Computed values

When ordered AlP₀.₅As₀.₅ [R3m, rhombohedral] is calculated with GGA-PBEsol, the lowest Γ-point phonon frequency excluding acoustic modes (imaginary reported as negative) is 85.18 cm⁻¹.
When Sr₂SeSO₆ [Pm, monoclinic] is calculated with SCAN, the V/N is 14.6 Å³ per atom.
When Mg3CdO4 [Pm-3m] (+1% biaxial strain in the (110) plane) is calculated with PET-OMAD-S (machine-learned potential), the V/N is 10.8 Å³ per atom.
When InSn [R-3m, rhombohedral] is calculated with revPBE, the electronic density of states near the Fermi level (within about 0.2 eV) is 0.472 states/eV per atom and the mean Fermi velocity ⟨v_F⟩ is 13.35 10⁵ m/s.
When face-centered cubic gold is calculated with GGA-PBEsol, the electronic density of states near the Fermi level (within about 0.2 eV) is 0.295 states/eV per atom and the mean Fermi velocity ⟨v_F⟩ is 13.12 10⁵ m/s.
When ordered CdTe₀.₂₅S₀.₇₅ [P-43m, cubic] (under uniaxial strain of +0.8% in the [111] direction) is calculated with LDA (remark: without LO-TO splitting), the highest-frequency Γ mode without LO–TO splitting is 272 cm⁻¹.
When NaLaHf₂O₆ [P4/mmm, tetragonal] (at p = 9 GPa) is calculated with GGA-PBE, the lattice constant a is 4.030 Å, the c-axis lattice parameter is 8.214 Å, the mass per unit volume is 7.654 g/cm3 and the nearest-neighbor distance averaged over all atoms is 2.183 Å.
When Ge₇C [P3m1, trigonal] (+1.6% (0001) biaxial strain, out-of-plane dimension fixed) is calculated with GGA-PBEsol (remark: doubtful: the k-mesh, or the interpolation on it, may be too coarse), the electronic density of states near the Fermi level (within about 0.2 eV) is 0.113 states/eV per atom.